Formula; Case; Theory; Remark; Quadrupole coupling C_Q of ¹⁷O [MHz]
reduced-density amorphous InGaZnO4 (ρ = 5.53 g cm⁻³); "O atom (bonded to 2 In and 1 Zn; 3.50 Å from the defect) at an O vacancy (charge 0; the missing O was bonded to 2 In and 1 Ga; nearest metals Ga at 1.2 Å, In at 1.8 Å, In at 2.6 Å, Ga at 3.3 Å and Zn at 3.6 Å)"; LAK on r²SCAN geometries; "such values missed their lab check; a learned potential made the glass"; 3.67